Computed values

Calculations on As on Si's site in beta-Si3N4 [P63/m] (charge 0, spin 1/2, about Cs symmetry) with DFT-HSE06 (remark: this charge is never the stable one) yield a total spin population on the As atoms of 0.30 electrons, a total spin population on the N atoms of 0.61 electrons and a total spin population on the Si atoms of 0.09 electrons.
Calculations on the gas-phase dissociation IrCp2⁻ → IrCp⁻ + Cp with ωB97M-V//ωB97X-D3(BJ) (remark: not checked against measurements) yield a dissociation energy at 0 K of 3.87 eV.